First-principles data

[r2SCAN] Co2NiGe3 (P4/mmm): net magnetization = 0.29 μB/atom